DFT results

DyCuW2O8 [P-1] by DFT (r2SCAN) -> 44 component of the elastic stiffness tensor in Voigt notation 57.1 GPa, 55 component of the elastic stiffness tensor in Voigt notation 60.1 GPa, 66 component of the elastic stiffness tensor in Voigt notation 59.9 GPa, 14 component of the elastic stiffness tensor in Voigt notation 11.6 GPa, 15 component of the elastic stiffness tensor in Voigt notation 19.7 GPa, 16 component of the elastic stiffness tensor in Voigt notation -10.3 GPa